{"formula": "CuI grown at 200 °C (anion share 0.8) with Li at a doping level of 10^15 cm⁻³", "xc": "HSE (33% exact exchange) defect energies in mass action", "common logarithm of the number of holes per cubic centimeter": 20.06, "chemical-potential supersaturation [eV]": -0.492}
{"formula": "LaNiGaGe2", "sg": "I4mm", "xc": "r2SCAN", "magnetization M [Bohr magnetons per atom]": 0.00}
{"formula": "RbLu4In5", "sg": "#123", "xc": "PBE", "volume per atom [Å³/atom]": 28.2}
{"formula": "AlTaO4(100) surface", "sg": "#65", "xc": "r²SCAN+rVV10", "γ_surf [J/m2]": 0.82}
{"formula": "crystalline CuZn (B2) at Zn-richness level 0.7", "xc": "PBE", "scatter in the work function φ [meV]": 188, "avg. surface stress [N/m]": 0.802}
{"formula": "Nb3P4S3", "sg": "Im-3m", "xc": "r2SCAN", "calculated bandgap energy [eV]": 0.00}
{"formula": "Si: silicon with 3 O added and 1 Si removed, structure 38f54e", "xc": "r2SCAN", "energy relative to the starting structure [eV]": -1.23}
{"formula": "FeB-type YPt(110) surface", "xc": "r²SCAN+rVV10", "γ_surf [J/m2]": 1.56}